{"formula": "pristine (100) surface of TiN", "case": "reaction MoO2Cl2 → MoO2Cl* + Cl* at a full inhibitor layer of methanesulfonic acid (bound by MeSO3H → CH3SO3* + ½ H2; 5.6 per nm²), 1.78 nm² cell, gas at 10 Pa", "xc": "transition-state theory on rev-vdW-DF2//r²SCAN+rVV10", "remark": "not checked against measurements; from a constrained structure, not a true saddle; its electronic state is in doubt; with estimated vibrations", "log10 of the rate constant of the reaction from the adsorbed state in s⁻¹ (400 °C)": -27.1}
{"formula": "clean tungsten (110) surface", "case": "reaction Hf(MeCp)2Me(OMe) → Hf(MeCp)2(OMe)* + Me* (Hf(MeCp)2Me(OMe) = methoxo(methyl)bis(methylcyclopentadienyl)hafnium) at a full inhibitor layer of aniline (bound by aniline → C6H6N* + ½ H2; 2.7 per nm²), 1.48 nm² cell, gas at 10 Pa", "xc": "transition-state theory on optB88-vdW//r²SCAN+rVV10", "remark": "not checked against measurements; from a constrained structure, not a true saddle; its electronic state is in doubt; with estimated vibrations", "log10 of the rate constant of the reaction from the adsorbed state in s⁻¹ (250 °C)": -19.8}
{"formula": "α-cristobalite SiO2(101) with 4.9 Q³ silanols per nm²", "case": "reaction O-H* + Hf(MeCp)2Me(OMe) → O-Hf(MeCp)2(OMe)* + CH4 (Hf(MeCp)2Me(OMe) = methoxo(methyl)bis(methylcyclopentadienyl)hafnium), 1.63 nm² cell, gas at 10 Pa", "xc": "transition-state theory on optB88-vdW//r²SCAN+rVV10", "remark": "r2SCAN+rVV10 missed its lab check on sticking probabilities; an upper limit; with estimated vibrations", "log10 of the rate constant of the reaction from the adsorbed state in s⁻¹ (250 °C)": 2.7}
{"formula": "amorphous HfO2 bearing 6.7 fluorine atoms per square nanometer", "case": "reaction [C6H7N]* + HfCl4 → [C6H7N]·HfCl4 at a full inhibitor layer of aniline (bound by aniline → aniline*; 3.3 per nm²), less one molecule per cell,, 1.19 nm² cell, gas at 10 Pa", "xc": "transition-state theory on optB88-vdW//r²SCAN+rVV10", "remark": "not checked against measurements; one patch of a glass that a learned potential made; the slab has a lower form; with estimated vibrations", "log10 of the rate constant of the reaction from the adsorbed state in s⁻¹ (250 °C)": 3.6}
{"formula": "clean copper (111) surface", "case": "reaction Ru(PhEt)(Et-chd) → Ru(PhEt)* + Et-chd* (Ru(PhEt)(Et-chd) = (1-ethyl-1,4-cyclohexadiene)(ethylbenzene)ruthenium) at a full inhibitor layer of acetylacetone (enol) (bound by Hacac → C5H7O2* + ½ H2; 2.7 per nm²), less one molecule per cell,, 1.48 nm² cell, gas at 10 Pa", "xc": "transition-state theory on rev-vdW-DF2//r²SCAN+rVV10", "remark": "not checked against measurements; from a constrained structure, not a true saddle; the inhibitors move aside, over an unknown barrier; the top may be a constrained point on the way into the layer; with estimated vibrations", "log10 of the rate constant of the reaction from the adsorbed state in s⁻¹ (250 °C)": 2.9}
{"formula": "clean ruthenium (0001) surface", "case": "reaction [C8H18O3P]H* + Ru(EtCp)2 → [C8H18O3P]Ru(EtCp)* + EtCpH (Ru(EtCp)2 = bis(ethylcyclopentadienyl)ruthenium) at a full inhibitor layer of octylphosphonic acid (bound by OctPO3H2 → PC8H18O3* + ½ H2; 5.7 per nm²), less one molecule per cell,, 1.57 nm² cell, gas at 10 Pa", "xc": "transition-state theory on rev-vdW-DF2//r²SCAN+rVV10", "remark": "not checked against measurements; a higher saddle may lie on the way; an inhibitor lifts off the surface, over an unknown barrier; an unconfirmed saddle; the reference layer relaxed to a lower form; with estimated vibrations", "log10 of the rate constant of the reaction from the adsorbed state in s⁻¹ (250 °C)": -16.6}
{"formula": "a-Si3N4 with 4.3 NH2/nm² and 4.3 NH/nm²", "case": "reaction [C6H5O]* + HfCl4 → Cl* + [C6H5O]HfCl3 at a full inhibitor layer of phenol (bound by phenol → C6H5O* + H*; 1.7 per nm²), less one molecule per cell,, 1.16 nm² cell, gas at 10 Pa", "xc": "transition-state theory on HSE06-D3(BJ)//r²SCAN+rVV10", "remark": "not checked against measurements; an unconfirmed saddle; its edge-sharing tetrahedra may be unusually reactive; one patch of a glass that a learned potential made; the slab has a lower form; with estimated vibrations", "log10 of the rate constant of the reaction from the adsorbed state in s⁻¹ (250 °C)": -10.0}
{"formula": "amorphous Al2O3 bearing 7.2 fluorine atoms per square nanometer", "case": "reaction F* + HfCl4 → Cl* + HfFCl3, 1.11 nm² cell, gas at 10 Pa", "xc": "transition-state theory on HSE06-D3(BJ)//r²SCAN+rVV10", "remark": "r2SCAN+rVV10 missed its lab check on sticking probabilities; a higher saddle may lie on the way; a lower path may exist; includes a rearrangement of the surface; one patch of a glass that a learned potential made; other bonds change too; the saddle may be that of another motion; the slab has a lower form", "log10 of the rate constant of the reaction from the adsorbed state in s⁻¹ (250 °C)": 5.1, "log10 of the forward rate per site in s⁻¹, ignoring the reverse reaction (250 °C)": 4.1}